Simulation summary

With HSEsol, we obtain for the (11-20) surface of In2AlSb2As (space group P3m1) (film 8.9 angstroms in thickness) an electron affinity χ of 3.84 eV. Calculations on the (100) surface of NbWMo (space group Fmm2) (4.8 Å film) with GGA-PBEsol yield a work function of 4.04 eV. With GGA-PBEsol, we obtain for the (010) surface of RuIrGe2 (ruthenium iridium germanide) (space group Pmn21) (film 5.9 angstroms in thickness) a nearest-neighbor distance averaged over all atoms of 2.491 angstrom, a film thickness measured between the outermost atomic centers of 5.023 angstrom and a shortest interatomic distance d_min of 2.473 angstrom. With GGA-PBEsol, we obtain for a neutral Al vacancy (6-fold site) in theta-Al2O3 (space group C2/m) (30-atom cell, Al-rich) a formation energy of 12.73 eV. Calculations on the (100) surface of CaPd2As2 (calcium palladium arsenide) (space group I4/mmm) (film 8.6 angstroms in thickness) with r2SCAN meta-GGA yield a work function of 4.14 eV. Calculations on the (010) surface of Ta2NbC3 (tantalum niobium carbide) (space group Immm) (film 8.9 angstroms in thickness) with PET-OMat-S (machine-learned potential) yield a specific surface energy of 1.16 J/m2. Calculations on the (100) surface of ordered PbS0.25Se0.5Te0.25 (space group C2/m) (film 7.1 angstroms in thickness) with MACE-MPA-0 (machine-learned potential) yield a specific surface energy of 0.47 J/m2. With GGA-PBEsol, we obtain for the (100) surface of Zr-Ga compound Zr3Ga2 (space group P4/mbm) (film 3.6 angstroms in thickness) an electronic DOS in a window of about ±0.2 eV centered on the Fermi energy of 1.578 states/eV per atom. With GGA-PBE, we obtain for the Nb-Ni-Al compound NbNiAl2 (space group I-4m2) a single-crystal elastic constant C13 of 106.9 GPa, a single-crystal elastic constant C33 of 185.7 GPa, a single-crystal elastic constant C44 of 46.92 GPa and a Poisson's ratio (Voigt–Reuss–Hill average) of 0.349. With vdW-DF-cx, we obtain for the (100) surface of Mo2Re (space group Fmmm) (4.7 Å film) an electronic DOS in a window of about ±0.2 eV centered on the Fermi energy of 1.379 states/eV per atom. Calculations on V_N⁰ (next to 6 W) in TaW2Mo2N5 (tantalum tungsten molybdenum nitride) (space group P-6m2) (40-atom supercell, elemental reference states) with GGA-PBE yield a formation energy of -0.24 eV. Calculations on a free-standing 2D crystal of VTeSe (space group P3m1) (1-layer) with DFT-LDA (remark: doubtful: it includes the strain energy of another functional's geometry) yield an enthalpy of formation of -0.43 eV per atom. Calculations on ordered Al0.5Ga0.5BN2 (space group Amm2) with r²SCAN+D3(BJ) (remark: doubtful: it includes the strain energy of another functional's geometry) yield a mixing enthalpy with respect to Amm2 AlB3N4 and Amm2 AlGa3N4 of 152.0 meV/atom. Calculations on the (010) surface of Cd3ZnS2Se2 (space group Cm) (6.3 Å film) with DFT-LDA yield an ionisation energy of 5.90 eV. With WC, we obtain for the (001) surface of rocksalt TaC (space group Fm-3m) (film 4.4 angstroms in thickness) an electronic DOS in a window of about ±0.2 eV centered on the Fermi energy of 0.362 states/eV per atom. Calculations on Cd3SSeTe (space group Imm2) with GGA-PBEsol yield a calculated direct gap Eg,dir of 0.327 eV. With r2SCAN meta-GGA, we obtain for Hf2SnGeO8 (space group Immm) a unit-cell edge length a of 6.251 angstrom, a lattice constant b of 6.658 angstrom and a c lattice constant of 6.710 angstrom. Calculations on the (100) surface of ScCuP2 (scandium copper phosphide) (space group P4/nmm) (film 7.2 angstroms in thickness) with GGA-PBE yield an electronic DOS in a window of about ±0.2 eV centered on the Fermi energy of 0.343 states/eV per atom. With GGA-PBEsol, we obtain for the (100) surface of Co2ZrSi2 (cobalt zirconium silicide) (space group I4/mmm) (film 3.7 angstroms in thickness) a work function of 4.68 eV. Calculations on V_Na⁰ (11-fold site) in Na3BN2 (space group P21/c) (24 atoms per supercell) with GGA-PBE yield a mean radial shift ⟨Δr⟩ of the defect's first neighbours (negative if inward) of 0.052 angstrom and a maximum host-atom displacement of 0.477 angstrom. Calculations on S_W⁰ (site 2 of 2) in ordered W0.75Mo0.25S2 (space group Imm2) (24 atoms per supercell) with PBE+D3(BJ) yield a mean radial shift ⟨Δr⟩ of the defect's first neighbours (negative if inward) of 0.016 angstrom and a maximum host-atom displacement of 0.061 angstrom. Calculations on CuInSSe (space group Cc) with GGA-PBE yield an atomic volume of 23.6 Å^3/atom. With AM05, we obtain for the (001) surface of B31 NiSi (film 11.0 angstroms in thickness) an electronic DOS in a window of about ±0.2 eV centered on the Fermi energy of 0.378 states/eV per atom. In experiments on InN (wurtzite, P63mc), the Debye temperature is 660 K (calorimetric, calorimetry). With DFT-LDA, we obtain for rocksalt InN (space group Fm-3m) an aggregate compressional wave velocity VP of 6.191 km s⁻¹, an isotropic aggregate VS of 3.563 km s⁻¹ and a Debye temperature from elastic constants of 507.4 K.